First-principles data

| Crystal | Functional | Result |
|---|---|---|
| hexagonal NbN(10-10) on 4H SiC(10-10) | r2SCAN+rVV10 | shortest interatomic distance across the interface 1.54 angstrom; interfacial dipole 1.17 eV |
| NiAs-type RhTe(10-10) on cubic CdTe(110) | r2SCAN+rVV10 | shortest interatomic distance across the interface 3.04 angstrom; interfacial dipole 0.15 eV |
| Pm-3m TbHg(110) on F-43m DyNiSb(110) | r2SCAN+rVV10 | shortest interatomic distance across the interface 2.74 angstrom; interfacial dipole 0.13 eV |
| P-6m2 WN(10-10) on Fm-3m PbSe(100) | r2SCAN+rVV10 | shortest interatomic distance across the interface 3.00 angstrom; interfacial dipole 0.45 eV |
| Fm-3m TiC(100) on R3m InGaZnO4(11-20) | r2SCAN+rVV10 | shortest interatomic distance across the interface 2.00 angstrom; interfacial dipole -0.07 eV |
| hexagonal Mg(0001) on cubic BAs(110) | r2SCAN+rVV10 | shortest interatomic distance across the interface 2.37 angstrom; interfacial dipole -1.07 eV |
| rock-salt NiO(100) on cubic C(100) | r2SCAN+rVV10 | shortest interatomic distance across the interface 1.43 angstrom |
| Fm-3m Pt(110) on R-3m KTbS2(10-14) | r2SCAN+rVV10 | shortest interatomic distance across the interface 2.35 angstrom; interfacial dipole 1.89 eV |
| trigonal NiTe2(0001) on InSe(0001) (P-6m2) | r2SCAN+rVV10 | shortest interatomic distance across the interface 3.71 angstrom; interfacial dipole 0.06 eV |
| cubic Ba3SnO(100) on tetragonal BaTiO3(110) | r2SCAN+rVV10 | shortest interatomic distance across the interface 2.54 angstrom; interfacial dipole -1.00 eV |
| tetragonal HfH2(101) on rhombohedral MgB9N(10-11) | r2SCAN+rVV10 | shortest interatomic distance across the interface 1.39 angstrom; interfacial dipole -0.24 eV |
| cubic TiW(110) [bcc (110)] on zircon-type HfSiO4(101) | r2SCAN+rVV10 | shortest interatomic distance across the interface 2.07 angstrom; interfacial dipole 2.33 eV |